DFT results

Q: What does r2SCAN (VASP) give for interstitial H at the coherent twin boundary on (111) in silicon (Si) (Fd-3m) (q = +1) (remark: not checked against measurements)?
A: The segregation energy (on the lowest site in the fault, negative if bound) is -0.057 eV.